Calculated properties

Y6RhZn5 intermetallic (Cmmm), (010) face, film thickness 22.2 Å; HSE06; density of states within about 0.2 eV of the Fermi level 0.594 states/eV per atom